RuIr₄Co₃ in P4/mmm, No. 123 | PBEsol | lowest optical phonon at the zone centre (negative if imaginary) 72.61 cm⁻¹
CoNi₅ in P4/mmm, No. 123 | PET-OMat-S (machine-learned potential) | volume 10.8 Å³ per atom
tysonite-type bismuth trifluoride, (0001) slab, film 3.6 angstroms in thickness | HISS | theoretical band gap 5.71 eV
RbK2Ag3Sb2 in R-3m, neutral Rb vacancy, 32-atom cell | HSE06 | theoretical widest gap near the Fermi level 1.657 eV | theoretical gap between filled and empty levels 0.000 eV
CuGa2AsSe2 in Cmc21, (110) surface, 11.9 Å film | SG4 | ionization energy 4.61 eV
sanguite (KCuCl3) in P21/c, (010) surface, 13.7 Å film | PBEsol+D3(BJ) (remark: not the ground state; doubtful: the gap is so narrow that the bands may be crossed or inverted) | theoretical smallest direct gap 0.088 eV
Zr₆Zn₅In in Immm, No. 71, (001) slab, film 6.5 angstroms in thickness | r2SCAN | mean distance to the nearest neighbour 2.856 Å | distance between the film's outermost nuclei 4.779 Å | shortest distance between two atoms 2.818 Å
Y₃Al₄Ge₂ in P31m, No. 157, neutral antisite Al on the Ge sublattice (AlGe), periodic cell with 27 atoms | HSE06 (remark: doubtful: the average over energy may be far from the value at the Fermi level itself, and can even change the other way) | density of states within about 0.4 eV of the Fermi level 0.339 states/eV per atom
SnHgSe₂ in R3m, No. 160, nanosheet, 3-layer-thick film | HSE06 (remark: doubtful: the run may have ended in a false, metastable or unconverged electronic or spin state) | theoretical band gap 0.33 eV
GeSi4O10 in Cm, S substituting for O (site 3 of 7), 1 in 20 | PBEsol | theoretical widest gap near the Fermi level 4.005 eV | theoretical gap between filled and empty levels 4.005 eV
LaCN2F in P21/m | PET-MAD-S 1.6 (machine-learned potential) | formation energy -1.93 eV per atom
HfTe₄ in P4/mcc, No. 124 | optB88-vdW | density of states within about 0.4 eV of the Fermi level 0.267 states/eV per atom
BeCu₂SiS₄ in I-42m, No. 121, Pb replacing Cu (PbCu), substitution level 1/10 | HSE06 (remark: doubtful) | net spin moment of the cell 0.000 μB | largest spin moment on one atom 0.000 μB
Ti3Si5C8 in Pm, P substituting for C (site 3 of 8), 1 in 16 | HSE06 | theoretical widest gap near the Fermi level 0.446 eV | theoretical gap between filled and empty levels 0.380 eV | net spin moment of the cell 1 μB | largest spin moment on one atom 0.270 μB
GaS₂ in P-1, No. 2, nanosheet, 3-layer-thick film | r2SCAN+D3(BJ) | ionization energy 5.33 eV
InSe₃ in P1, No. 1, nanosheet, thickness 1 layer | rVV10 | ionization energy 5.14 eV
ordered AlP₀.₅Sb₀.₅ in R3m, No. 160, (11-20) slab, film 6.2 angstroms in thickness | HSEsol | theoretical band gap 0.60 eV
K₂SrZn₂S₄ in C2/m, No. 12, (010) slab, film 6.0 angstroms in thickness | r2SCAN | surface energy 0.58 J/m²
CuAgAu2Ga4O8 in C2/m | PBEsol | bulk modulus 166 GPa
MgAg₂TiSe₄ in I-4, No. 82, neutral antisite Ti on the Mg sublattice (TiMg), periodic cell with 32 atoms | PBEsol+SOC | net spin moment of the cell 1.961 μB | largest spin moment on one atom 1.080 μB | largest orbital moment on one atom, in size 0.050 μB
ordered Sn₀.₅Ge₀.₅Se₀.₅Te₀.₅ in Cc, No. 9, (010) slab, film 8.4 angstroms in thickness | HISS | electron affinity 4.00 eV
TiO2 in P6222 | HSE06 | theoretical band gap 5.06 eV; vs experiment: TiO2 (phase not stated): band gap 3.2 eV
LiSnBr3 in Cmc21, sheet, 1 layer | HSE12 | theoretical smallest direct gap 4.065 eV
Ag₅Cu₂ in R-3m, No. 166, (11-20) slab, film 5.6 angstroms in thickness | r2SCAN | mean distance to the nearest neighbour 2.632 Å | distance between the film's outermost nuclei 4.270 Å | shortest distance between two atoms 2.404 Å
Ta₂TiC₃ in Pmmm, No. 47, N replacing C (NC) (site 2 of 4), doped with 8.33% nitrogen | r2SCAN+SOC | density of states within about 0.4 eV of the Fermi level 0.292 states/eV per atom
TiGe3O8 in P2/m | r2SCAN | lattice constant a 4.467 Å | lattice constant b 2.883 Å | lattice constant c 8.938 Å
In₂Bi₂Se₅ in P-3m1, No. 164 | HSE06+D3(BJ) | theoretical gap between filled and empty levels 0.000 eV
GaAl6P7 in R3, Ti substituting for Al (site 2 of 2), 1 in 12 | DD-PBE0 (remark: doubtful) | theoretical widest gap near the Fermi level 1.142 eV
RbH₂OF in Pnma, No. 62, (010) slab, film 6.2 angstroms in thickness | BLYP | electron affinity 1.37 eV
VPO5, neutral V vacancy in a sheet, 28-atom cell | PBEsol (remark: doubtful) | electron affinity 7.80 eV
Mn3Au4 in I4/mmm, (110) surface, 9.3 Å film | PBEsol (remark: not the ground state) | mean distance to the nearest neighbour 2.671 Å | distance between the film's outermost nuclei 7.297 Å | shortest distance between two atoms 2.634 Å
SrRhPF in P4/nmm, Sb substituting for P, 1 in 8 | r2SCAN+SOC | density of states within about 0.4 eV of the Fermi level 0.398 states/eV per atom